Computed values

compound & case & method & remark & result \\
\hline
TiN (100), bare & (1,3-cyclohexadiene)(p-cymene)ruthenium adsorbed on a full inhibitor layer of acetic acid (bound by AcOH → C2H3O2* + ½ H2; 5.6 per nm²), less one molecule per cell,, 1.78 nm² cell & r2SCAN+rVV10 & - & shortest distance from the molecule's H to the surface's Ti 2.51 Å; height of the precursor's Ru above the undisturbed layer's top heavy atom 1.6 Å; net Bader charge of the adsorbed molecule 0.01 e \\
clean W(110) surface & reaction Mo(NMe2)4 → C8H23MoN4* + H* (by C-H scission; Mo(NMe2)4 = tetrakis(dimethylamido)molybdenum) at a full inhibitor layer of aniline (bound by aniline → C6H6N* + ½ H2; 2.7 per nm²), less one molecule per cell,, 1.48 nm² cell & r2SCAN+rVV10 & not checked against measurements; an unconfirmed saddle & transition-state energy (relative to the separated reactants) -0.37 eV; shift of the transition-state energy by the inhibitor (inhibited less uninhibited surface, each at its best site) 4.02 eV \\
methylated amorphous SiO2 (a model of SiOCH), with 2.8 Si-CH3 and 1.4 OH per nm² & reaction O-H* + Ni(dmap)2 → O-Ni(dmap)* + Hdmap (Ni(dmap)2 = bis(1-dimethylamino-2-propoxo)nickel) at a full inhibitor layer of (dimethylamino)trimethylsilane (bound by SiMe3(NMe2) + H* → SiC3H9* + C2H7N; 0.7 per nm²), 1.45 nm² cell, gas at 10 Pa & transition-state theory on HSE06-D3(BJ)//r2SCAN+rVV10 & not checked against measurements; an unconfirmed saddle; one patch of a glass that a learned potential made; the slab may have a lower form; with estimated vibrations & Arrhenius activation energy of the reaction from the adsorbed state (250 °C) 0.44 eV; log10 of the rate constant of the reaction from the adsorbed state in s⁻¹ (250 °C) 10.0; log10 of the reaction probability per collision (250 °C) -3.1 \\
amorphous HfO2 with 6.7 OH per nm² & (cyclopentadienyl)tris(dimethylamido)zirconium adsorbed on a full inhibitor layer of aniline (bound by aniline + OH* → C6H6N* + H2O; 4.2 per nm²), 1.19 nm² cell & r2SCAN+rVV10 & one patch of a glass that a learned potential made & shortest distance from the molecule's C to an inhibitor's H 2.62 Å; height of the precursor's Zr above the undisturbed layer's top heavy atom 1.9 Å; net Bader charge of the adsorbed molecule 0.01 e \\
ruthenium (0001) surface with an ordered (2×2) oxygen adlayer in hcp hollows at 1/4 monolayer coverage & reaction [C4H9S]* + MoO2Cl2 → Cl* + [C4H9S]MoO2Cl at a full inhibitor layer of butanethiol (bound by BuSH → C4H9S* + ½ H2; 5.7 per nm²), less one molecule per cell,, 1.76 nm² cell & rev-vdW-DF2//r2SCAN+rVV10 & not checked against measurements; the reference layer relaxed to a lower form & reaction energy (from the separated reactants to the adsorbed products) -0.16 eV; reaction energy (from the separated reactants to the separated products) 1.16 eV \\
clean Cu(111) surface & HfCl4 adsorbed on a full inhibitor layer of octylphosphonic acid (bound by OctPO3H2 → PC8H18O3* + ½ H2; 5.4 per nm²), less one molecule per cell,, 1.48 nm² cell & transition-state theory on optB88-vdW//r2SCAN+rVV10 & not checked against measurements; the reference layer relaxed to a lower form; with estimated vibrations & log10 of the rate constant of molecular desorption in s⁻¹ (150 °C) 12.3 \\